Cu2CdGeS4 in I-42m by DFT-LDA (remark: doubtful: it includes the strain energy of another functional's geometry) -> E_form -0.5 eV/atom
Ga3GeCN3 in #6 by GGA-PBEsol -> cell volume per atom 12 Å^3/atom